First-principles data

Ca3 Cu4 Si2 in C2/m, no. 12
functional: DFT-LDA
density of states within about 0.4 eV of the Fermi level: 0.452 states/eV per atom

Ir1 La1 N1 Si1 in P4/nmm, no. 129, Bi dopant on an Ir site, site fraction 1/8
functional: rev-vdW-DF2
density of states within about 0.4 eV of the Fermi level: 0.342 states/eV per atom

fcc elemental iron in Fm$\bar{3}$m, no. 225, substitutional Au impurity, site fraction 1/27
functional: r2SCAN meta-GGA
density of states within about 0.4 eV of the Fermi level: 0.866 states/eV per atom
spin polarisation near the Fermi level: -69.23 %
net spin moment of the cell: 74.21 μB
largest spin moment on one atom: 2.963 μB

ordered UMo$_{0.5}$W$_{0.5}$N$_{4}$ in I4/mmm, no. 139
functional: r²SCAN+SOC
density of states within about 0.4 eV of the Fermi level: 0.456 states/eV per atom